Simulation summary

Within DFT-r2SCAN, an O atom (neighbours Zn at 1.98 Å (which has 4 O), Zn at 2.01 Å (4 O), Zn at 2.12 Å (4 O), In at 2.25 Å (5 O); 2.31 Å from the defect) at interstitial H (charge 0; as H on metal; nearest metals Zn at 1.8 Å, Zn at 2.4 Å, Zn at 2.4 Å, Zn at 2.7 Å and Zn at 3.1 Å) in amorphous In-Ga-Zn oxide (In:Ga:Zn = 1:1:2) (remark: a learned potential made the glass; this form is never the stable one in HSE06) is found to have an isotropic component of the ¹⁷O hyperfine tensor of -47.0 MHz, a smallest-magnitude principal value of the ¹⁷O hyperfine tensor of -23.0 MHz, a principal value of A(¹⁷O) with the second-largest magnitude of -23.0 MHz and an oxygen-17 principal hyperfine parameter A of largest magnitude of -95.0 MHz.